Calculated properties

Within r2SCAN, cubic PtPdAuBi (space group No. 216) (remark: doubtful) is found to have an electronic density of states near the Fermi level (within about 0.4 eV) of 0.362 states/eV per atom. A B$_{\mathrm{C}}$ center (next to 3 Mo and 3 Ta) in hexagonal Ta$_2$Mo$_5$C$_3$N$_4$ (space group No. 187) (11.1% B-doped) was studied in HSE06, where its electronic density of states near the Fermi level (within about 0.4 eV) equals 0.336 states/eV per atom. Within r2SCAN+rVV10, Fe2Co2PtNi (space group P-3m1) is found to have a total magnetic moment per atom of 1.8 μB/atom. cubic YNp$_3$H$_8$ (space group No. 221) was studied in PBEsol, where its spin polarisation in the vicinity of the Fermi level equals 71.78 %, its VRH shear modulus G equals 34.12 GPa, its Hill-averaged Young's modulus equals 90.18 GPa, its ω$_{max}$(Γ) of the simulation cell equals 1129 cm-1, its max. atomic spin moment m$_s$ equals 2.977 μ_B and its mixing energy relative to NpH$_2$ and YH$_2$ in the Fm$\bar{3}$m structure equals -0.530 meV/atom. Within LDA, the (100) face of tetragonal NbGeAs (space group No. 129) (film 10.7 angstroms in thickness) (remark: doubtful: it includes the strain energy of another functional's geometry) is found to have a surface formation energy of 1.8 J m-2. Within HSE12s, the (001) surface of NaCuF3 (space group Pnma) (10.7 Å film) is found to have an EA of 2.9 eV. Within PBEsol, a neutral V$_{\mathrm{Co}}$ center (next to 1 Co, 2 Fe, 7 Ni and 2 Pd) in monoclinic Fe$_3$Co$_3$PdNi$_9$ (space group No. 6) (32-atom supercell, referenced to the pure elements) is found to have an E$_f$ of 1.3 eV. The (010) face of monoclinic Ba$_2$Bi$_2$O$_2$Te$_3$ (space group No. 12) (film 6.5 angstroms in thickness) was studied in r2SCAN (remark: doubtful), where its WF equals 4.1 eV. Within r2SCAN+SOC, an Ag$_{\mathrm{Pd}}$ center in tetragonal V$_2$CoPd (space group No. 123) (on 1 of 8 sublattice sites) (remark: doubtful: it includes the strain energy of another functional's geometry) is found to have a substitution energy of 1.3 eV. A neutral Si$_{\mathrm{i}}$ center in triclinic SnGeSi$_8$ (space group No. 1) (30-atom supercell, referenced to the pure elements) was studied in TM (remark: doubtful: it includes the strain energy of another functional's geometry), where its E$_f$ equals 2.9 eV. Na3SmBr6 (space group R-3) was studied in r2SCAN (remark: doubtful: it includes the strain energy of another functional's geometry), where its formation energy equals -2.0 eV atom⁻¹. triclinic Ca$_2$Zn$_2$Bi$_3$ (space group No. 2) was studied in r2SCAN+rVV10 (remark: doubtful: the average over energy may be far from the value at the Fermi level itself, and can even change the other way), where its electronic density of states near the Fermi level (within about 0.4 eV) equals 0.116 states/eV per atom. monoclinic Sn$_4$S$_3$SeTe$_4$ (space group No. 8) was studied in LDA, where its electronic density of states near the Fermi level (within about 0.4 eV) equals 0.414 states/eV per atom. The (11$\bar{2}$0) face of rhombohedral Mg$_2$SeTe (space group No. 160) (film 19.7 angstroms in thickness) was studied in LDA (remark: doubtful: it includes the strain energy of another functional's geometry), where its surface formation energy equals 0.4 J m-2. monoclinic Ag$_2$Al$_2$SO$_3$ (space group No. 5) was studied in HSE06, where its hole effective mass (harmonic mean over directions) equals 1.758 m0. Within GAM, a C$_{\mathrm{N}}$ center (site 1 of 4) in trigonal GaAl$_4$BN$_6$ (space group No. 143) (on 1 of 18 sublattice sites) is found to have a net spin magnetisation per cell of 1 μ_B and a max. atomic spin moment m$_s$ of 0.322 μ_B.